Simulation summary

With r²SCAN+rVV10, we obtain for the reaction Si-CH3 + HBr → Si-Br + CH4 of one molecule with one Si-CH3 bond in amorphous SiCN:H dielectric whose H atomic fraction is 39% (represented by Si36N22C28H54) (at one 1.87 Å bond picked for a low product, with the attacked Si bonded to 2 N and 2 C, and the leaving C to 3 H and 1 Si at angles of 110°, 111° and 113° to the bond, with the molecule beside it, before it reacts) (remark: the glass is a bond-switching model) an internuclear distance r between the attacked silicon and the leaving carbon of 1.89 Å, a distance of the molecule's bromine atom from the attacked silicon atom of 3.91 Å, a separation between the incoming molecule's Br and the transferred H of 1.43 Å and a separation between the departing carbon and the hydrogen being transferred of 2.04 Å.